Computed values

PBE+D4 gives a neutral S vacancy (site 2 of 6) in InSb3S6 (Cm) (30-atom cell, from the pure elements) a formation energy of 1.6 eV.

PET-OMAD-S (machine-learned potential) gives neutral V_Sb (site 1 of 2) in ordered GaP₀.₅Sb₀.₅ (R3m, #160) (32-atom supercell, referenced to the pure elements) a formation energy of 2.2 eV.

GGA-PBE predicts that a neutral O vacancy (site 4 of 4) in MgZn2O3 (Pmm2) (24-atom cell, from the pure elements) (remark: doubtful: it includes the strain energy of another functional's geometry) has a formation energy of 4.4 eV.

PET-OMat-S (machine-learned potential) gives neutral P_As in ordered Ga₀.₅Al₀.₅P₀.₇₅As₀.₂₅ (Amm2, #38) (32-atom supercell, referenced to the pure elements) a formation energy of -0.3 eV.

PBE+D3 predicts that neutral V_Zn in Mg₂ZnO₃ (P3̄m1, #164) (48-atom supercell, referenced to the pure elements) (remark: doubtful: it includes the strain energy of another functional's geometry) has a formation energy of 5.5 eV.

DFT-LDA predicts that neutral B_P in B₂NP (R3m, #160) (28-atom supercell, referenced to the pure elements) has a formation energy of 0.7 eV.

MACE-MPA-0 (machine-learned potential) predicts that neutral V_C in TaC (I4/mmm, #139) (-1.6% biaxial (001) strain, 32-atom supercell, C-rich conditions) has a formation energy of 0.1 eV.

SevenNet-0 (machine-learned potential) gives neutral V_Sb in CuPt-ordered GaAs₀.₅Sb₀.₅ (28-atom supercell, referenced to the pure elements) a formation energy of 1.6 eV.

DFT-LDA gives a neutral Si-on-Pt antisite (next to 2 Ge, 4 Pt and 4 Si) in Pt2GeSi (Pmc21) (32-atom cell, from the pure elements) a formation energy of 2.7 eV.

PET-OMat-S (machine-learned potential) gives neutral V_Te (site 2 of 2) in Ge₃STe₂ (Cm, #8) (24-atom supercell, referenced to the pure elements) a formation energy of 2.1 eV.

r²SCAN predicts that a neutral Pd-on-Ir antisite in IrPdGe (P4/nmm) (24-atom cell, from the pure elements) (remark: doubtful: it includes the strain energy of another functional's geometry) has a formation energy of -0.8 eV.

PET-OMat-S (machine-learned potential) predicts that neutral V_Si (site 6 of 8) in Hf₄Ti₃IrSi₈ (Pm, #6) (32-atom supercell, referenced to the pure elements) has a formation energy of 1.5 eV.

GGA-PBE gives neutral Se_Te (site 1 of 2) in ordered ZnS₀.₂Se₀.₄Te₀.₄ (Cm, #8) (30-atom supercell, referenced to the pure elements) (remark: doubtful: it includes the strain energy of another functional's geometry) a formation energy of -0.8 eV.

SevenNet-0 (machine-learned potential) predicts that neutral Oᵢ in ZrTaC₂ (P4/mmm, #123) (-1.6% biaxial (001) strain, 32-atom supercell, elemental reference states) has a formation energy of 0.5 eV.

GGA-PBE gives neutral V_O (3-fold site) in CuFeHf₂O₆ (R3, #146) (40-atom supercell, referenced to the pure elements) a formation energy of 4.4 eV.

PBEsol+D3(BJ) predicts that neutral Oᵢ in Si₃C (P3m1, #156) (36-atom supercell, Si-rich conditions) (remark: doubtful: it includes the strain energy of another functional's geometry) has a formation energy of -2.9 eV.